Hf3Nb [Cmcm]
functional: PET-OMat-S (machine-learned potential)
bulk elastic modulus: 111 GPa

MnP-type tungsten monophosphide [Pnma]
functional: r²SCAN
bulk elastic modulus: 230 GPa

Lu₃Si₇ [Cmmm]
functional: r²SCAN
bulk elastic modulus: 91 GPa

AlTaN2O [P4mm], at 10 GPa
functional: HSE12s+SOC
bulk elastic modulus: 129 GPa

1T-TaSe2 [P-3m1]
functional: BEEF-vdW
bulk elastic modulus: 20 GPa
measured: TaSe2 (phase not stated): bulk modulus = 44 GPa

VCo2 [Immm], on the lattice of VPt2
functional: PBEsol
remark: doubtful
bulk elastic modulus: 45 GPa

Pd₆MnTa [P4/mmm], at 10 gigapascals
functional: r²SCAN
bulk elastic modulus: 239 GPa

Ti₂W₃Ta₂ [R-3m]
functional: PBEsol
bulk elastic modulus: 220 GPa